DFT results

Crystal & Space group & Case & Theory & Remark & Result \\
\hline
LaCoAl$_4$ & No. 63 & - & WC & - & density of electronic states g(E) within roughly 0.4 eV on either side of the Fermi level 0.450 states/eV per atom \\
PdCu$_2$Al$_3$ & No. 123 & - & MACE-MPA-0 (machine-learned potential) & without LO-TO splitting & highest optical phonon frequency at Γ 316 cm-1 \\
Mg$_4$CuGa & No. 97 & pressurized to 6 GPa & hybrid DFT (HSE06) & - & density of electronic states g(E) within roughly 0.2 eV on either side of the Fermi level 0.313 states/eV per atom \\
Sc$_3$Pt$_2$Ga & No. 71 & - & SevenNet-0 (machine-learned potential) & - & min. optical phonon freq. at Γ (imag. as negative) 38.26 cm-1 \\